Q: What does r2SCAN meta-GGA give for the B–H complex (B_Si–H_i) in β-Si3N4 (defect charge of 0)?
A: The Bader charge of one N atom 3.8 Å from the defect center is -2.32 e and the Bader charge of one N atom 4.2 Å from the defect center is -2.32 e.

Q: What does r²SCAN on r²SCAN+rVV10 geometries give for an N atom (in C16H41HfN4; bonded to 2 C and Hf; N-C 1.45 to 1.46 Å, N-Hf 2.03 Å; one of 2 alike) of reacted Hf(NEt2)4 (turned into C16H41HfN4 (with H from the slab, on O)) on hydroxylated α-cristobalite SiO2(101) (single silanols, 4.9 OH/nm²) (coverage 0.61 × 10¹⁴ cm⁻²) (remark: other products may be lower)?
A: The ground-state Bader charge of N is -1.26 e, the Bader charge of N with the core hole (hole charge included) is -1.19 e and the increase in the adsorbate's Bader electron population with the core hole (an overestimate of the charge transfer) is 0.08.